| formula | symmetry | case | method | remark | result |
|---|---|---|---|---|---|
| zinc-blende SiGe | F-43m | Mn on Si's site, an ordered alloy, charge -2, spin 5/2, about Td symmetry, nucleus: Mn with 4 Ge at 2.46 Å, part of the defect and with the most spin | DD-PBE0 on HSE06 geometries | not checked against measurements | manganese-55 quadrupolar coupling constant 0.00 MHz |
| wurtzite GaN | - | Mn_{Ga}–Al_{Ga} center, charge +1, spin 3/2, about C1 symmetry, nucleus: Mn with 4 N at 1.87 to 1.93 Å, part of the defect and with the most spin | DFT-HSE06 | not checked against measurements; the sign means little, as η is near 1 | manganese-55 quadrupolar coupling constant 71.5 MHz; asymmetry parameter η 0.98 |